First-principles data

[PBE0-D3(BJ)//ωB97X-D3(BJ)] gas-phase conversion of BCl3 to BCl2SiCl3 via silylation by SiHCl3 with release of HCl (remark: not checked against measurements): singlet TS enthalpy relative to isolated reactants (T = 298 K) = 165.8 kJ mol⁻¹